With PET-OMat-S (machine-learned potential), we obtain for Sr6CuAg5Zn6 (space group P-62m) an energy of formation of -0.2 eV/atom.